Q: What does r2SCAN meta-GGA give for SrPd2Zn3 in P6/mmm?
A: The bulk resistivity times mean free path along the axis where the product is largest is 14.5 ×10⁻¹⁶ Ω m².

Task: estimate the r2SCAN meta-GGA result for monoclinic Hf2Ir2BiSb in Pm.
Answer: Hf 5d orbital occupancy per atom 3.0, normalized first moment of the occupied Hf 5d projected density of states about the VBM -2.47 eV, Ir 5d orbital occupancy per atom 8.1, normalized first moment of the occupied Ir 5d projected density of states about the VBM -2.96 eV, Bi 6s orbital occupancy per atom 1.6 and normalized first moment of the occupied Bi 6s projected density of states about the VBM -11.79 eV